Simulation summary

Crystal; System; Method; Remark; Result
the aqueous cleavage of the Si-N bond of Si(OSiH3)(NH2)2-NHSiH3 (a cluster model of silicon oxynitride) by OH⁻; 3 further explicit waters, etchant at 1 mol/L, associative path; r²SCAN-D4/SMD//B3LYP-D4; "this method missed its lab check; in ωB97M-V/SMD it lies below a neighboring minimum, so is no barrier from that side"; free energy of the third transition state (Si-N bond breaking) with respect to the isolated reactants at 25 °C 44.3 kJ mol⁻¹
the aqueous cleavage of the Si-O bond of SiF3-OSi(OH)2F (a cluster model of SiO2) by H3PO4; 3 further explicit waters, etchant at 1 mol/L, associative path; PBE0-D3(BJ)/SMD//B3LYP-D4; "this method missed its lab check; in ωB97M-V/SMD it lies below a neighboring minimum, so is no barrier from that side"; ΔG‡ for H transfer via TS3 measured from the separated reactants at 25 °C 27.9 kJ mol⁻¹
Si–O bond-breaking reaction of water with Si(OSiH3)2(OH)-OSiH3 (a cluster mimicking SiO2) promoted by F⁻(aq); 3 further explicit waters, etchant at 1 mol/L, associative path; LC-ωPBE-D3(BJ)/SMD//B3LYP-D4; "this method missed its lab check; in ωB97M-V/SMD it lies below a neighboring minimum, so is no barrier from that side"; ΔG‡ for H transfer via TS3 measured from the separated reactants at 25 °C 64.1 kJ mol⁻¹
aqueous-phase scission of the silicon–oxygen bond in Si(OSiH3)(OH)2-OSiH3 (a molecular model for SiO2) by HF; 6 further explicit waters, etchant at 1 mol/L, associative path; PBE0-D3(BJ)/SMD//B3LYP-D4; "this method missed its lab check; in ωB97M-V/SMD it lies below a neighboring minimum, so is no barrier from that side"; free energy of the third transition state (Si-O bond breaking) with respect to the isolated reactants at 25 °C 46.1 kJ mol⁻¹
hydrolysis of Si(OSiH3)2(NH2)-NHSiH3 (a SiON cluster model) at the Si-N bond by liquid water; 3 further explicit waters, in pure water, associative path; LC-ωPBE-D3(BJ)/SMD//B3LYP-D4; "this method missed its lab check; in ωB97M-V/SMD it lies below a neighboring minimum, so is no barrier from that side"; free energy of the third transition state (Si-N bond breaking) with respect to the isolated reactants at 25 °C 14.4 kJ mol⁻¹
aqueous-phase scission of the silicon–germanium bond in SiH(OH)2-GeH3 (a molecular model for SiGe) by HF; 3 further explicit waters, etchant at 1 mol/L, associative path; ωB97M-V/C-PCM//B3LYP-D4; "this method missed its lab check; in ωB97M-V/SMD it lies below a neighboring minimum, so is no barrier from that side"; ΔG‡ for H transfer via TS3 measured from the separated reactants at 25 °C 30.3 kJ mol⁻¹
hydrolysis of Si(OSiH3)(OH)F–OSiH3 (a cluster mimicking SiO2) at the Si–O bond promoted by H3PO4(aq); 3 further explicit waters, etchant at 1 mol/L, associative path; LC-ωPBE-D3(BJ)/SMD//B3LYP-D4; "this method missed its lab check; in ωB97M-V/SMD it lies below a neighboring minimum, so is no barrier from that side"; "ΔG‡ for H transfer via TS3 measured from the separated reactants at 25 °C 49.8 kJ mol⁻¹; ΔG‡ of TS4 (Si–O bond scission) measured from the separated reactants at 25 °C 56.3 kJ mol⁻¹"
aqueous cleavage of the Si-O bond of Si(OPO(OH)2)(OSiH3)2-OSiH3 (a cluster model of SiO2) by water (helped by H3PO4); 3 further explicit waters, etchant at 1 mol/L, associative path; LC-ωPBE-D3(BJ)/SMD//B3LYP-D4; "this method missed its lab check; in ωB97M-V/SMD it lies below a neighboring minimum, so is no barrier from that side"; free energy of the third transition state (Si-O bond breaking) with respect to the isolated reactants at 25 °C 30.9 kJ mol⁻¹
the aqueous cleavage of the Si-N bond of Si(NH2)2F-NHSiH3 (a cluster model of silicon nitride) by H2PO4⁻; 3 further explicit waters, etchant at 1 mol/L, associative path; PBE0-D3(BJ)/SMD//B3LYP-D4; "this method missed its lab check; no saddle was found, so a constrained structure stands in for it"; free energy of the third transition state (Si-N bond breaking) with respect to the isolated reactants at 25 °C 17.0 kJ mol⁻¹
the aqueous cleavage of the Ga-P bond of GaCl2(H2O)-PH2 (a cluster model of GaP) by HBr; 3 further explicit waters, etchant at 1 mol/L, its parts already together, a path on which the metal first binds the new group; r²SCAN-D4/SMD//B3LYP-D4; "this method missed its lab check; in ωB97M-V/SMD it lies below a neighboring minimum, so is no barrier from that side; includes the metal's uptake of water; the metal may hold too few waters"; free energy of the third transition state (Ga-P bond breaking) with respect to the isolated reactants at 25 °C -7.3 kJ mol⁻¹
aqueous-phase Si–O bond scission in the SiO2 model cluster Si(OSiH3)2F-OSiH3 by H2O with the assistance of H2PO4⁻; 3 further explicit waters, etchant at 1 mol/L, associative path; ωB97M-V/SMD//B3LYP-D4; "this method missed its lab check; in ωB97M-V/SMD it lies below a neighboring minimum, so is no barrier from that side"; ΔG‡ for H transfer via TS3 measured from the separated reactants at 25 °C 41.6 kJ mol⁻¹
the aqueous cleavage of the Nb-N bond of NbO(OH)2-NHNbO(OH)2 (a cluster model of the oxidised surface of a nitride of Nb) by H2O2 (keeping its O-O bond); 3 further explicit waters, etchant at 1 mol/L, a path on which the metal first binds the new group; ωB97M-V/C-PCM//B3LYP-D4; "this method missed its lab check; no saddle was found, so a constrained structure stands in for it; in ωB97M-V/SMD it lies below a neighboring minimum, so is no barrier from that side; includes the metal's uptake of water; the metal may hold too few waters; forms with a further bridge, which can be much lower, were left out"; free energy of the third transition state (Nb-N bond breaking) with respect to the isolated reactants at 25 °C -55.2 kJ mol⁻¹
Si–N scission of a water-solvated silicon nitride cluster (Si(NH2)(OH)2-NHSiH3) by HF in combination with the H3O⁺ cation; 3 further explicit waters, etchant at 1 mol/L, its parts already together, associative path; r²SCAN-D4/SMD//B3LYP-D4; "this method missed its lab check; no saddle was found, so a constrained structure stands in for it"; free energy of the third transition state (Si-N bond breaking) with respect to the isolated reactants at 25 °C -55.3 kJ mol⁻¹
OH⁻-induced splitting of the Si–Si linkage in SiH2(SiH3)-SiH3 (a molecular model of silicon) in water with N(CH3)4⁺ present; 3 further explicit waters, etchant at 1 mol/L, its parts already together, associative path; ωB97M-V/SMD//B3LYP-D4; "this method missed its lab check; in ωB97M-V/SMD it lies below a neighboring minimum, so is no barrier from that side"; ΔG‡ for H transfer via TS3 measured from the separated reactants at 25 °C 26.0 kJ mol⁻¹
H2O2-induced Ta–N bond breaking without O–O dissociation at an oxidized tantalum nitride surface in water (cluster model: TaO(OH)2-NHTaO(OH)2); 3 further explicit waters, etchant at 1 mol/L, a path on which the metal first binds the new group; r²SCAN-D4/SMD//B3LYP-D4; "this method missed its lab check; no saddle was found, so a constrained structure stands in for it; includes the metal's uptake of water; the metal may hold too few waters; forms with a further bridge, which can be much lower, were left out"; free energy of the third transition state (Ta-N bond breaking) with respect to the isolated reactants at 25 °C -75.0 kJ mol⁻¹
Si–N bond cleavage by F⁻ in the silicon nitride cluster model Si(OH)3-NHSiH3 in aqueous solution; 3 further explicit waters, etchant at 1 mol/L, associative path; DLPNO-CCSD(T)/CBS//B3LYP-D4 plus ωB97M-V/SMD solvation; "this method missed its lab check; in ωB97M-V/SMD it lies below a neighboring minimum, so is no barrier from that side"; ΔG‡ for H transfer via TS3 measured from the separated reactants at 25 °C 65.7 kJ mol⁻¹
aqueous-phase scission of the yttrium–oxygen bond in Y(OH)F(H2O)-OY(OH)2(H2O) (a molecular model for Y2O3) by H3PO4; 3 further explicit waters, etchant at 1 mol/L, a path on which the metal first binds the new group; ωB97M-V/C-PCM//B3LYP-D4; "this method missed its lab check; in ωB97M-V/SMD it lies below a neighboring minimum, so is no barrier from that side; includes the metal's uptake of water; the metal may hold too few waters; forms with a further bridge, which can be much lower, were left out"; ΔG‡ for H transfer via TS3 measured from the separated reactants at 25 °C -181.8 kJ mol⁻¹
the aqueous cleavage of the Si-N bond of Si(OH)3-NHSiF3 (a cluster model of silicon nitride) by HF; 3 further explicit waters, etchant at 1 mol/L, associative path; ωB97M-V/C-PCM//B3LYP-D4; "this method missed its lab check; in ωB97M-V/SMD it lies below a neighboring minimum, so is no barrier from that side"; free energy of the third transition state (Si-N bond breaking) with respect to the isolated reactants at 25 °C 9.0 kJ mol⁻¹
Si–N bond cleavage by F⁻ in the silicon nitride cluster model Si(OH)3-NH2 in aqueous solution; 1 further explicit water, etchant at 1 mol/L, associative path; ωB97M-V/C-PCM//B3LYP-D4; "this method missed its lab check; in ωB97M-V/SMD it lies below a neighboring minimum, so is no barrier from that side; with so few waters the separated reactants lie too high, so the etchant seems too reactive"; ΔG‡ for H transfer via TS3 measured from the separated reactants at 25 °C 14.0 kJ mol⁻¹
Si–O bond cleavage in the silicon cluster model SiH2(SiH3)-OH by HF in aqueous solution; 3 further explicit waters, etchant at 1 mol/L, associative path; ωB97M-V/C-PCM//B3LYP-D4; "this method missed its lab check; no saddle was found, so a constrained structure stands in for it"; free energy of the third transition state (Si-O bond breaking) with respect to the isolated reactants at 25 °C 16.8 kJ mol⁻¹
aqueous cleavage of the Si-N bond of Si(OH)2-NH in the ring Si(OH)2NH(SiH2NH)2 (a cluster model of silicon nitride) by HF with H3O⁺; 3 further explicit waters, etchant at 1 mol/L, its parts already together, associative path; r²SCAN-D4/SMD//B3LYP-D4; "this method missed its lab check; no saddle was found, so a constrained structure stands in for it"; free energy of the third transition state (Si-N bond breaking) with respect to the isolated reactants at 25 °C -20.2 kJ mol⁻¹
aqueous cleavage of the Si-Si bond of SiF-Si across the dimer of a nine-atom cage cut from Si(100) and capped with H (a cluster model of silicon) by HF; 3 further explicit waters, etchant at 1 mol/L, associative path; ωB97M-V/SMD//B3LYP-D4; "this method missed its lab check; in ωB97M-V/SMD it lies below a neighboring minimum, so is no barrier from that side"; ΔG‡ for H transfer via TS3 measured from the separated reactants at 25 °C 53.2 kJ mol⁻¹
the aqueous cleavage of the Si-N bond of Si(NHSiH3)2(OH)-NHSiH3 (a cluster model of silicon nitride) by H3PO4 with H3O⁺; 3 further explicit waters, etchant at 1 mol/L, its parts already together, associative path; ωB97M-V/C-PCM//B3LYP-D4; this method missed its lab check; "free energy of the third transition state (Si-N bond breaking) with respect to the isolated reactants at 25 °C 0.6 kJ mol⁻¹; relative Gibbs energy of the post-reaction complex (25 °C, separated reactants as zero) -39.3 kJ mol⁻¹"
the aqueous cleavage of the Al-N bond of Al(OH)2(H2O)-NHAl(OH)2(H2O) (a cluster model of AlN) by two HF; 3 further explicit waters, etchant at 1 mol/L, its parts already together, a path on which the metal first binds the new group; PBE0-D3(BJ)/SMD//B3LYP-D4; "this method missed its lab check; no saddle was found, so a constrained structure stands in for it; includes the metal's uptake of water; the metal may hold too few waters; forms with a further bridge, which can be much lower, were left out"; free energy of the third transition state (Al-N bond breaking) with respect to the isolated reactants at 25 °C -31.1 kJ mol⁻¹